Calculations on a slab cut parallel to the (100) plane of NbNi8 (≈11-Å-thick layer, film plane {110} in the underlying cubic frame, outermost Ni exchanged for Cu) with PBEsol yield a mean distance to the nearest neighbour of 2.451 Å, a height between the outermost atoms of 10.17 Å and a distance from a replaced site to the nearest atom of the rest of the film of 2.406 Å.
With r²SCAN, we obtain for a (100) slab of Zr2Sn [I4/mmm, tetragonal] (9.3 Å thin film) a mean distance to the nearest neighbour of 3.065 Å, a distance between the film's outermost nuclei of 7.766 Å and a shortest distance between two atoms of 3.030 Å.
With r²SCAN, we obtain for a (101) slab of IrO2 [P4_2/mnm, tetragonal] (5.2 Å thin film) a mean distance to the nearest neighbour of 1.909 Å, a distance between the film's outermost nuclei of 4.075 Å and a shortest distance between two atoms of 1.879 Å.
With PBEsol, we obtain for the (110) surface of Fe5Pt3PdNi [P4mm] (7.5 Å film) a mean distance to the nearest neighbour of 2.530 Å, a distance between the film's outermost nuclei of 5.765 Å and a shortest distance between two atoms of 2.353 Å.
Calculations on a (10-10) slab of AuCu2Sn3 [P-3m1, trigonal] (3.6 Å thin film) with r²SCAN yield a mean distance to the nearest neighbour of 2.594 Å, a distance between the film's outermost nuclei of 2.249 Å and a shortest distance between two atoms of 2.542 Å.
Calculations on a (010) slab of Ca3Ni2Ga3 [C2/m, monoclinic] (4.1 Å thin film) with r²SCAN yield a mean distance to the nearest neighbour of 2.599 Å, a distance between the film's outermost nuclei of 3.417 Å and a shortest distance between two atoms of 2.341 Å.
Calculations on the (101) surface of Mg2Pd [I4/mcm] (8.4 Å film) with r²SCAN yield a mean distance to the nearest neighbour of 2.651 Å, a distance between the film's outermost nuclei of 6.816 Å and a shortest distance between two atoms of 2.613 Å.
With PBEsol, we obtain for a (010) slab of CeY3S6 [P2_1/m, monoclinic] (5.9 Å thin film) a mean distance to the nearest neighbour of 2.617 Å, a distance between the film's outermost nuclei of 6.293 Å and a shortest distance between two atoms of 2.506 Å.
Calculations on a slab cut parallel to the (100) plane of K2NaNbSe4 (roughly 12 angstroms thick, using the ordered phase's crystallographic axes, outermost selenium atoms replaced by tellurium) with PBEsol yield a mean distance to the nearest neighbour of 2.722 Å, a height between the outermost atoms of 11.14 Å and a distance from a replaced site to the nearest atom of the rest of the film of 2.603 Å.
Calculations on a (0001) slab of BaMo3Te3 [P6_3/m, hexagonal] (11.4 Å thin film) with r²SCAN yield a mean distance to the nearest neighbour of 2.817 Å, a distance between the film's outermost nuclei of 9.520 Å and a shortest distance between two atoms of 2.432 Å.
With PBEsol, we obtain for a slab cut parallel to the (010) plane of Pd5Ag (about 12 Å thick, with gold in place of the outermost palladium) a mean distance to the nearest neighbour of 2.749 Å, a height between the outermost atoms of 10.05 Å and a distance from a replaced site to the nearest atom of the rest of the film of 2.826 Å.
Calculations on a (100) slab of CaAu2GaAl [P4/nmm, tetragonal] (8.6 Å thin film) with r²SCAN yield a mean distance to the nearest neighbour of 2.674 Å, a distance between the film's outermost nuclei of 7.442 Å and a shortest distance between two atoms of 2.526 Å.